Computed values

1. Heusler FeCo₂Ge [Fm3̄m], +2.4% uniaxial strain along [110]: HSE06 volume per atom 12 Å³/atom
2. ordered Sc₀.₆₂₅Ga₀.₃₇₅N [Pmmm]: evGW@r²SCAN theoretical bandgap energy 1.9 eV
3. As1 Cl1 Se1 [C2/m], at 1 GPa: rVV10 (remark: without LO-TO splitting) top zone-centre optical mode 259 cm-1
4. Br6 Ca1 Mn1 [C2]: TASK net spin moment 0.4 μB per atom
5. LaSF [R-3m]: r2SCAN (remark: without LO-TO splitting) top zone-centre optical mode 380 cm-1
6. Hf1 Ta2 [P6̄m2]: r2SCAN product of resistivity and electron mean free path in the ab plane 7.612 10⁻¹⁶ Ω m², c-axis resistivity–mean free path product 11.07 10⁻¹⁶ Ω m²
7. Ti3Ga5 [Pmmm]: MACE-MPA-0 (machine-learned potential) volume per atom 16 Å³/atom
8. F6 In2 Zr1 [P3̄m1]: LDA lowest q = 0 optical phonon frequency ν_opt (minus sign if imaginary) 30.55 cm-1